Q: What does LDA give for BiIn2IrO8 in Cmmm (remark: doubtful: it includes the strain energy of another functional's geometry)?
A: The formation energy per atom is -1.4 eV atom⁻¹.